1. rutile titanium(IV) oxide, Zn_Ti center, charge 0, atom: O with 1 O at 1.48 Å and 3 Ti at 2.08 to 2.22 Å, 4.3 Å from the defect: r2SCAN ΔSCF (remark: such values missed their lab check) core-level O 1s binding-energy shift (relative to the perfect crystal) 2.61 eV, initial-state part of the O 1s shift (relative to the perfect crystal) 2.29 eV, final-state (screening) part of the O 1s shift (relative to the perfect crystal) 0.32 eV
2. gallium mononitride (space group P63mc), Al_Ga at the (0001) extrinsic stacking fault, charge 0: HSE06 on r2SCAN geometries (remark: not checked against measurements) segregation energy (on the site nearest the fault plane, negative if bound) 0.019 eV, segregation energy (on the lowest site near the fault, negative if bound) 0.002 eV
3. the reaction cyclo[CH(SiCl2)CHCHCHCH]* → cyclo[CH(SiCl)CHCHCHCH]* + Cl* on Si-terminated NiSi2(111): harmonic transition-state theory on RPBE//rev-vdW-DF2 log10 of the forward rate constant in s⁻¹ (200 °C) 2.5, log10 of the forward rate constant in s⁻¹ (300 °C) 4.3, log10 of the forward rate constant in s⁻¹ (400 °C) 5.6, log10 of the backward rate constant in s⁻¹ (300 °C, per site at unit coverages) 4.1
4. pair of neutral He atoms in vacuum, lowest electronic state found, the interaction energy over the bare nuclei's repulsion: scalar-relativistic r2SCAN (remark: this method missed its lab check on noble gases' repulsion below 80 eV) screening function (0.05 Å apart) 0.802, screening function (0.07 Å apart) 0.733, screening function (0.1 Å apart) 0.644, screening function (0.125 Å apart) 0.580, screening function (0.15 Å apart) 0.526, screening function (0.2 Å apart) 0.443
5. gas-phase reaction Cu(OMe) → CuH + HCHO: ωB97M-V//PBE0-D3(BJ) (remark: not checked against measurements) activation enthalpy at 298 K (one step) 104.0 kJ/mol, Gibbs energy of activation at 298 K and 1 bar (one step) 107 kJ/mol, Gibbs energy of activation at 500 K and 1 bar (one step) 108 kJ/mol, Gibbs energy of activation at 700 K and 1 bar (one step) 110 kJ/mol
6. ZnO (space group P63mc) doped with 2.6×10²¹ cm⁻³ H (6.25% of the O sublattice), periodic array of neutral dopants, at the undoped r2SCAN lattice, site symmetry 3m, no spin-orbit coupling: HSE06 on r2SCAN geometries (remark: not checked against measurements; another form is close in energy, and other methods may prefer it) dopant scattering potential for electrons (rms matrix element times cell volume, between states 0.60 Å⁻¹ apart and 1.05 eV from the band edge) 170 eV Å³
7. an O vacancy in amorphous In-Ga-Zn oxide (In:Ga:Zn = 1:3:6), 154-atom sample no. 3: HSE06 (relaxed in HSE06) (remark: a learned potential made the glass; not checked against measurements) long-range migration barrier from the deepest site (charge +2) 1.51 eV
8. bare Ru(0001) versus amorphous SiO2 with 4.1 OH per nm², initial uptake of MoCl5 after the inhibitor aniline (100 Pa; a layer with a one-molecule gap in each cell wherever it stays), precursor at 10 Pa: transition-state theory on rev-vdW-DF2//r2SCAN+rVV10 (no better than guessing on published processes) (remark: this method missed its lab check on sticking probabilities; first steps on ideal surfaces, not a film's selectivity; one patch of a glass that a learned potential made; the slab has a lower form; this approach missed its lab check on selectivity; uptake on Ru(0001) may be too high; uptake on SiO2 may be too low) log10 of the uptake rate on Ru(0001) over that on SiO2 (250 °C) 2.0, log10 of the uptake rate on Ru(0001) over that on SiO2 (400 °C) 2.5, log10 of the uptake rate on Ru(0001) over that on SiO2 (550 °C) 2.8
9. polar orthorhombic (Pca21) HfO2 with La on 3.12% of the cation sites and Nb on 3.12% of the cation sites, stress-free, one quasi-random Hf30LaNbO64 cell, uniform polarization reversal with oxygen crossing the cation planes, through Pbcm: HSE06 on r2SCAN+rVV10 geometries (remark: not checked against measurements) switching barrier 187.7 meV per formula unit
10. amorphous Mo30Si45N25, melt-quenched: r2SCAN on PBEsol geometries (remark: a learned potential made the glass) rough share of the projected density of states at the Fermi level (on Mo) 86 %, rough share of the projected density of states at the Fermi level (on Si) 9 %, rough share of the projected density of states at the Fermi level (on N) 5 %
11. hafnium(III) nitride (space group Fm-3m), glide on (111) with slip vector 1/2[1-10]: r2SCAN (remark: not checked against measurements) unstable stacking fault energy (relaxed only along the normal) 1931 mJ/m², fraction of the slip at the energy's maximum (relaxed only along the normal) 0.47, greatest restoring stress (relaxed only along the normal) 29.96 GPa
12. the gas-phase reaction ZnHPh → Zn + C6H6: r2SCAN-D4//PBE0-D3(BJ) (remark: not checked against measurements) reaction enthalpy at 298 K -17.8 kJ/mol
13. gaseous Sn(dmamp), name: (1-dimethylamino-2-methyl-2-propoxo)tin: ωB97M-V without VV10//ωB97X-D3(BJ) dipole moment 4.57 D
14. amorphous Ga-Zn oxide (Ga:Zn = 5:1), O atom (bonded to 1 Ga and 2 Zn; 3.45 Å from the defect) at an O vacancy holding two H (charge +2; as one H on metal and a hydroxyl; the missing O was bonded to 2 Ga and 2 Zn; nearest metals Ga at 1.8 Å, Zn at 2.2 Å, Ga at 2.3 Å, Zn at 2.5 Å and Ga at 3.2 Å): r2SCAN (remark: such values missed their lab check; a learned potential made the glass) quadrupole coupling C_Q of ¹⁷O 4.63 MHz, field-gradient asymmetry η 0.89
15. fluorine incorporated in place of oxygen in an amorphous oxide of In, Ga and Zn in the atomic ratio 1:4:1, charge -1, as a fluoride ion, with two electrons trapped near it, with F bonded to Ga at 1.91 Å, Ga at 1.92 Å: r2SCAN (remark: a learned potential made the glass; in a larger cell the conduction band may take its electrons) highest harmonic wavenumber of the defect's atoms, with the host held 494 cm-1, Bader charge of that F -0.80 e
16. tausonite (strontium titanium trioxide), Mg_Ti center: DD-RSH-CAM (remark: a further charge may be stable) highest stable charge 0.00 e, lowest stable charge -2 e